[r2SCAN+rVV10 with HSE06 band edges] gallium selenide (0001) (P-6m2) deposited on cubic silicon (111): valence band step from Si to GaSe = -0.26 eV, conduction band step from Si to GaSe = 0.41 eV; vs experiment: the interface of Si with GaSe: valence band offset 0.74 eV (Si's edge is the higher, amorphous Si on cleaved GaSe, photoemission), conduction band offset 0.2 eV (in size, amorphous Si on cleaved GaSe, photoemission)
[HSE] tetragonal InGaAs2 (100) [zincblende (110)] deposited on tetragonal AlGaAs2 (112) [zincblende (110)], coincidence cell 4 (remark: not checked against measurements): valence band step from AlGaAs2 to InGaAs2 = 0.39 eV, conduction band step from AlGaAs2 to InGaAs2 = -0.79 eV
[r2SCAN+rVV10 with HSE06 band edges] orthorhombic calcium titanate (001) deposited on cubic ceria (110): valence band step from CeO2 to CaTiO3 = -0.96 eV, conduction band step from CeO2 to CaTiO3 = -0.51 eV
[r2SCAN+rVV10 with HSE06 band edges] Fm-3m ZrO2(110) on P-31m BaSb2O6(10-12): valence band step from BaSb2O6 to ZrO2 = 0.75 eV, conduction band step from BaSb2O6 to ZrO2 = 0.88 eV
[HSE] tetragonal zinc silicon arsenide (110) deposited on tetragonal magnesium germanium phosphide (110) (remark: not checked against measurements): valence band step from MgGeP2 to ZnSiAs2 = 0.68 eV, conduction band step from MgGeP2 to ZnSiAs2 = 0.29 eV
[r2SCAN+rVV10 with HSE06 band edges] P21/m Y2S3(10-1) on Pnma SrCaSi(001): valence band step from SrCaSi to Y2S3 = -2.00 eV, conduction band step from SrCaSi to Y2S3 = -0.49 eV
[r2SCAN+rVV10 with HSE06 band edges] tetragonal thorium oxysulfide (001) deposited on cubic indium antimonide (110): valence band step from InSb to ThOS = -1.83 eV, conduction band step from InSb to ThOS = -0.08 eV
[r2SCAN+rVV10 with HSE06 band edges] orthorhombic Zn2PN3 (100) deposited on rhombohedral IGZO (11-20): valence band step from InGaZnO4 to Zn2PN3 = 1.36 eV, conduction band step from InGaZnO4 to Zn2PN3 = 2.58 eV